We ran r2SCAN meta-GGA on hcp cesium and found that its lattice constant a is 5.606 Å and its unit-cell parameter c is 9.147 Å.

When HfCl4 adsorbed on a full inhibitor layer of 2,2,6,6-tetramethyl-3,5-heptanedione (enol) (bound by Hthd + OH* → C11H19O2* + H2O; 1.4 per nm²) on a-SiO2 (4.1 OH/nm²) (1.45 nm² supercell) is calculated with transition-state theory on rev-vdW-DF2//r2SCAN+rVV10 (remark: not checked against measurements; one patch of a glass that a learned potential made; the reference layer relaxed to a lower form; the slab has a lower form; with estimated vibrations), the Arrhenius activation energy for molecular desorption (250 °C) is 0.81 eV, the base-10 logarithm of the rate constant for desorption of the intact molecule in s⁻¹ at 150 °C is 8.5, the base-10 logarithm of the rate constant for desorption of the intact molecule in s⁻¹ at 250 °C is 10.4 and the base-10 logarithm of the rate constant for desorption of the intact molecule in s⁻¹ at 350 °C is 11.6.

When the ionizing collision of an electron with a free TaI2 molecule producing TaI + I⁺ + 2e is calculated with ωB97M-V//ωB97X-D3(BJ) (remark: not checked against measurements; includes a large, rough spin-orbit shift; a ground state's spin is unsure), the thermochemical threshold Eth(0 K) is 14.18 eV.

When dissociation of adsorbed Zn(C2H5)(acac) into adsorbed Zn(C2H5) and adsorbed acetylacetonate on the (111) surface of Ir (acac: acetylacetonate) is calculated with rev-vdW-DF2, the r(Zn···O) of the scissile bond in the transition structure is 2.32 Å, the magnitude of the TS imaginary frequency with the slab atoms held fixed is 71 cm-1, the transition-state net Bader charge of the adsorbate is 0.11 e and the ZPE difference between transition state and initial state is -0.02 eV.

When a gadolinium substitutional on germanium in ordered Ge0.25Si0.75 (space group P-4m2) (atomically ordered alloy) is calculated with r2SCAN with HSE06 band edges (remark: this method missed its lab check; 4f levels left out), the charge-state transition level (-/+) referenced to the VBM is 0.37 eV and the charge-state transition level (-/+) under the CBM is 0.55 eV.

We ran LAK on r2SCAN geometries on a Ga atom (bonded to 4 O; 2.81 Å from the defect) at an O vacancy holding one H (charge -1; as H on metal; the missing O was bonded to 1 In and 2 Ga; nearest metals Ga at 1.8 Å, Ga at 1.8 Å, In at 2.1 Å, Ga at 3.6 Å and Ga at 3.6 Å) in amorphous mixed oxide of indium, gallium and zinc in the atomic proportions 2:3:1 (remark: such values missed their lab check; a learned potential made the glass; it may ionize in a larger cell; metals trap two of the electrons, and in HSE06 such forms are almost never as stable as charge +1) and found that its nuclear quadrupole coupling constant C_Q of ⁷¹Ga is 12.9 MHz.

We ran PBE0-D3(BJ)//ωB97X-D3(BJ) on the loss of CO from IrBr(CO)3 to give IrBr(CO)2 in the gas phase (remark: not checked against measurements) and found that its bond strength (BDE, 0 K) is 1.62 eV.

When Si at the Σ9 (114)[1-10] symmetric tilt grain boundary in fcc Rh (most stable site, one solute atom per 1.23 nm²) is calculated with r2SCAN meta-GGA, the distance from the Si solute to the nearest Rh atom is 2.49 Å, the net Bader charge of the Si solute is 0.80 e and the Si solute Voronoi volume is 13.3 Å³.

We ran transition-state theory with Eckart tunneling on PBE0-D3(BJ)//ωB97X-D3(BJ) on the gas-phase abstraction Cu(iPr-amd) + CH3 → Cu(CH3CH(CH3)NC(CH2)NCH(CH3)CH3) + CH4 (iPr-amd: N,N'-diisopropylacetamidinate) (remark: not checked against measurements) and found that its log10 of the high-pressure-limit rate constant (cm³ molecule⁻¹ s⁻¹) at 100 °C is -16.6, its log10 of the high-pressure-limit rate constant (cm³ molecule⁻¹ s⁻¹) at 200 °C is -16.1, its log10 of the high-pressure-limit rate constant (cm³ molecule⁻¹ s⁻¹) at 300 °C is -15.7 and its log10 of the high-pressure-limit rate constant (cm³ molecule⁻¹ s⁻¹) at 400 °C is -15.4.

We ran r2SCAN meta-GGA on Al on Ga's site next to Hf on In's site in InGaZnO4 (space group P2/m) (Ga and Zn ordered in rows, charge +1, on the In site with 6 O at 2.17 to 2.23 Å) (remark: such values missed their lab check, which had only other elements) and found that its initial-state Zn 2p core-level shift (CLS) in binding energy vs. pristine bulk, mean over 2 atoms 2.9 Å from the defect centre is 0.36 eV, its Ga 2p XPS binding energy shift from the pristine host (initial-state approximation, one atom 4.1 Å away from the defect center) is 0.59 eV and its initial-state Zn 2p core-level shift (CLS) in binding energy vs. pristine bulk, mean over 2 atoms 4.6 Å from the defect centre is 0.44 eV.

We ran PBEsol (partly with r2SCAN force constants) + T-matrix and Boltzmann transport on a B-on-Be substitution (B_Be) in bromellite (beryllia) (orientational average, B in an off-center position, net defect charge -1, free-carrier scattering omitted) (remark: the same calculation in r2SCAN missed its lab check on dopants that give free carriers; the defect's scattering is probably a little low) and found that its defect density required to reduce the lattice thermal conductivity by 10% at room temperature is 5.2e+18 cm^-3 and its defect density required to reduce the lattice thermal conductivity by 50% at room temperature is 5.8e+19 cm^-3.

When Si (Fd-3m) doped with 0.781 at.% substitutional Ga (3.9×10²⁰ cm⁻³) (periodic dopants in the neutral charge state, lattice vectors of the r2SCAN-relaxed undoped host, spin-orbit effects omitted) is calculated with TASK on r2SCAN geometries (remark: not checked against measurements), the impurity scattering potential for holes (rms matrix element times cell volume) at q = 0.50 Å⁻¹ and 0.23 eV from the valence band edge is 50 eV Å³.